compound & case & method & remark & internuclear distance of the oxygen-silicon bond [angstrom] & length of the hydrogen bond accepted from oxygen, measured between H and the acceptor [angstrom] & length of the hydrogen bond accepted from nitrogen, measured between H and the acceptor [angstrom] \\
\hline
amorphous SiO2 with 4.1 OH per nm² & surface O atom (bonded to Si; accepting an H bond from N, accepting an H bond from O; 0.1 Å below the adsorbate-free surface's top heavy atom) beside reacted HNEt2 (turned into C4H12N (with H from the slab, with no bond to the surface)), coverage 0.69 per nm² & r²SCAN+rVV10 & one small patch, and a learned potential made the glass; the surface is metastable, as it has a lower form; other products may be lower & 1.58 & 1.39 & 1.54 \\